Calculated properties

| Formula | System | Functional | Remark | Core-level Co 2p3/2 binding energy (from the Fermi level, calibrated to one measured line) [eV] |
|---|---|---|---|---|
| uncovered (111) face of CoSi2 with a terminal silicon–cobalt–silicon trilayer | surface Co atom (bonded to 7 Si, and to Ti of the adsorbate; 0.5 Å below the adsorbate-free surface's top heavy atom) beside intact adsorbed TiI4, coverage 0.91 per nm² | PBEsol ΔSCF on r2SCAN+rVV10 geometries | its lab check passed, but had no case like this; partly dissociated, with a bond stretched by over 18%; its calibration, in a metal, may not carry over; at best metastable, as a reacted form is lower | 778.85 |